Simulation summary

r2SCAN+rVV10 predicts that tetragonal iron platinum (001) grown on rock-salt magnesium oxide (100) has a shortest distance across the interface of 2.59 Å and an interface dipole potential of 1.33 eV. an estimate of the branch point (r2SCAN+rVV10) gives Cl1 F1 In2 (space group Pmc21) a charge neutrality level above the VBM of -0.17 eV. r2SCAN+rVV10 gives cubic strontium sulfide (100) grown on cubic strontium titanate (100) a work of separation of 0.711 J/m², a shortest distance across the interface of 2.47 Å and an interface dipole potential of -0.432 eV. r2SCAN+rVV10 predicts that the 1T-TaSe2/single-layer bismuth telluride contact has a work of separation without relaxation of 0.272 J/m², an interfacial spacing of 3.41 Å and a WF of the contact of 4.83 eV. r2SCAN with HSE06 band edges predicts that HfB2 on BeTe(110) (remark: this method failed a lab check: a barrier's change between two contacts on one III–V crystal; this method failed a lab check: a barrier's change between two nitrides or other such compounds on Si or Ge) has a Schottky barrier Φn of 1.70 eV and a Schottky barrier Φp of 0.712 eV. r2SCAN+rVV10 predicts that tetragonal tin dioxide (100) grown on monoclinic bismuth scandate (010) has a work of separation of 2.00 J/m² and a shortest distance across the interface of 1.98 Å. r²SCAN predicts that a-GeSiO4 on gallium nitride (remark: a learned potential made the glass) has a density ρ of the insulating film of 3.00 g cm⁻³ and an optical dielectric constant of the insulator of 2.36. r2SCAN+rVV10 with HSE06 band edges predicts that the rhombohedral alumina(0001)/α-Cr2O3(0001) interface has a barrier height for holes going from Al2O3 to Cr2O3 of -1.59 eV and a barrier height for electrons going from Cr2O3 to Al2O3 of 2.06 eV. r2SCAN+rVV10 with HSE06 band edges predicts that a fcc aluminum(111) contact to zinc-blende aluminum antimonide (111)B, lattice match 3 (remark: this method failed a lab check: a barrier's change between two metals on one substrate) has a Schottky barrier Φn of 1.32 eV and a Schottky barrier Φp of 0.232 eV. r2SCAN+rVV10 with HSE06 band edges gives the cubic aluminum phosphide (110)/rhombohedral Y6WO12(11-20) interface a barrier height for holes going from AlP to Y6WO12 of 0.229 eV and a barrier height for electrons going from Y6WO12 to AlP of -1.92 eV. Experiment gives SnO2 (tetragonal, P42/mnm) a density of 6950 kg/m³ (293 K) and a cohesive energy of 1370 kJ/mol (atomization energy at 0 K). r²SCAN predicts that α-PbO2-type SnO2 has a D_calc of 7.03 g cm⁻³, a formation energy with respect to competing phases of 17 meV per atom and a cohesion energy of 4.83 eV per atom. r2SCAN+rVV10 gives hexagonal lanthanum(0001) grown on hexagonal aluminum nitride (0001)A, lattice match 3 (remark: this method failed a lab check: work of separation) a work of separation of 3.21 J/m².